We ran HISS on V_SiH_4 near the interface of amorphous SiO2 on amorphous InGaZnO4 (in the amorphous SiO2, 1.8 Å away from interface 1) (remark: one site in one model; includes a wider rearrangement of the stack; the same calculation in HSE06 missed its lab check) and found that its (+2/+1) charge transition level above the VBM of amorphous InGaZnO4 is 1.10 eV. When N_O defect near the interface between amorphous Al2O3 and the amorphous InGaZnO4 beneath it (a-InGaZnO4 side, 0.6 Å from interface 2, local coordination 1 Al + 1 Ga + 1 In) is calculated with HISS (remark: one site in one model; a metastable level in HSE06; includes a wider rearrangement of the stack; not converged with the cell's size; an unsure charge correction; the same calculation in HSE06 missed its lab check), the (+3/+2) charge transition level above the VBM of amorphous InGaZnO4 is 2.08 eV and the (+2/+1) charge transition level above the VBM of amorphous InGaZnO4 is 1.42 eV. When O_i point defect near the interface of a-HfO2 on a-InGaZnO4 (6.1 Å into the amorphous InGaZnO4 from interface 1, bonded to 1 In + 1 O + 1 Zn at charge 0, bonded to 3 Ga + 1 In at charge -2) is calculated with DFT (r2SCAN) (remark: one site in one model; the glass itself may hold the carrier; the same calculation in HSE06 missed its lab check), the (0/-2) charge transition level above the VBM of amorphous InGaZnO4 is 0.89 eV.